DFT results

At the r²SCAN level, TlCo2Te2 in Cmmm, orthorhombic shows a G of 18 GPa and a Young's modulus of 47 GPa.
According to r²SCAN, ZnGa2HfN4 in Pmn21, orthorhombic has a G of 74 GPa and a Young's modulus of 194 GPa.
According to r²SCAN, Ac3C4 in Cmmm, orthorhombic has a G of 48 GPa and a Young's modulus of 119 GPa.
At the r²SCAN level, HfCoAl2 in Cmcm shows a G of 83 GPa and a Young's modulus of 210 GPa.
At the r²SCAN level, Co2Al4O9 in P-3c1, trigonal shows a G of 166 GPa and a Young's modulus of 412 GPa.
At the r²SCAN level, Gd9Ti6NbO28 in Pm, monoclinic shows a G of 81 GPa and a Young's modulus of 206 GPa.
At the r²SCAN level, BaSr2SbN in P63/mmc, hexagonal shows a G of 27 GPa and a Young's modulus of 66 GPa.
At the r²SCAN level, MnCN2 (manganese carbodiimide) in R-3m, rhombohedral shows a G of 32 GPa and a Young's modulus of 88 GPa.
According to r²SCAN, Tl3Ir5Te10 in C2/m, monoclinic has a G of 21 GPa and a Young's modulus of 53 GPa.
At the r²SCAN level, PbNd3Sn3TaO14 in C2/c, monoclinic shows a G of 90 GPa and a Young's modulus of 230 GPa.
According to r2SCAN+rVV10, Pb3La2Sn3S12 in Pmc21 has a G of 30 GPa and a Young's modulus of 77 GPa.
At the r²SCAN level, Al2O3 (alumina) in Pnnm, orthorhombic shows a G of 56 GPa and a Young's modulus of 154 GPa. As measured, Al2O3 (phase not stated) has a Young's modulus of 380 GPa (fiber). As measured, Al2O3 (α (corundum), R-3c) has a shear modulus of 162 GPa (ceramic, 99.9% pure).
According to r2SCAN+rVV10, BiInTe2 in R-3m, rhombohedral has a G of 24 GPa and a Young's modulus of 60 GPa.
According to r²SCAN, AgGaTeS in Cc has a G of 19 GPa and a Young's modulus of 51 GPa.
At the r²SCAN level, Cs4Hg3Zn3Ge2Se12 in C2/c shows a G of 11 GPa and a Young's modulus of 30 GPa.
According to r²SCAN, Cs4Mg3Cl10 in Cmce, orthorhombic has a G of 10 GPa and a Young's modulus of 25 GPa.